Simulation summary

When Al2 Fe3 Si1(10-10) surface in No. 194 (8.3 Å film) is calculated with PBEsol+DMFT, the maximum PM-phase persistent d-shell moment is 1.886 μB and the maximum equal-time d-shell moment is 2.304 μB.
We ran DFT-PBEsol on Al2 Ni1 Pt5 in No. 139 (remark: doubtful: the cell and its end members may not have kept one structure) and found that its mixing energy relative to Ni3Al and Pt3Al in the Pm-3m structure is -12.01 meV/atom.
We ran DD-RSH-CAM on Ba2LaTaO6 in C2/m and found that its calculated maximum bandgap in the neighbourhood of the Fermi energy is 6.331 eV and its calculated ε(lowest unoccupied) − ε(highest occupied) is 6.331 eV.
When In1 Pd1 Pt1 Zr1 in No. 216 is calculated with PET-OMAD-S (machine-learned potential), the ΔH_f is -0.80 eV/atom.
When Bi1 Cu2 Sb1 Sr2 in No. 12 is calculated with HSEsol, the mixing energy relative to SrCuBi and SrCuSb in the P63/mmc structure is 1.058 meV/atom.
We ran DFT-r2SCAN on Ge substituting for Si in stannite Cu2HgSiTe4 in I-42m (1 in 5) and found that its substitution energy E_sub is 0.03 eV.
When Na-site Pb in Cs1 Na2 S4 Ta1 in No. 121 (1 in 8) is calculated with DFT-HSE06, the calculated maximum bandgap in the neighbourhood of the Fermi energy is 2.088 eV, the calculated ε(lowest unoccupied) − ε(highest occupied) is 1.090 eV, the total spin magnetic moment of the cell is 1 μB and the maximum atom-resolved spin moment is 0.312 μB.
When a neutral Na vacancy in F1 Na1 O4 S1 Zn1 in No. 15 (32-atom cell) is calculated with DFT (LDA), the total spin magnetic moment of the cell is 0.995 μB and the maximum atom-resolved spin moment is 0.078 μB.